[r2SCAN+rVV10] tetragonal HgCdTe2(100) [zincblende (110)] covered by orthorhombic Pd3Te2(010) (remark: this method failed a lab check: work of separation): interface separation energy = 0.861 J/m²
[r2SCAN+rVV10] I4/mmm Y2BiO2(101) on P6322 Ni3N(11-21), fit 4: interface separation energy = 1.62 J/m², d_min (film–substrate) = 2.02 angstrom, Φ(Y2BiO2) − Φ(Ni3N) = -1.23 eV
[r2SCAN+rVV10] cubic GaAs(110) covered by tetragonal Si3Ge(112) [diamond structure (110)]: interface separation energy = 2.35 J/m², d_min (film–substrate) = 2.39 angstrom, interface dipole = 0.224 eV
[r2SCAN+rVV10] hexagonal InN(0001)A covered by fcc Pt(111) (remark: this method failed a lab check: work of separation): interface separation energy = 3.20 J/m²